Calculated properties

Formula & Space group & Method & Volume [Å³/atom] \\
\hline
Mg4Se3O & P-43m & DFT-PBEsol & 21.6 \\